ScCuPb (P-62m, hexagonal), +1.6% biaxial strain in the (10-10) plane
functional: r2SCAN
V/N: 20.3 Å3/atom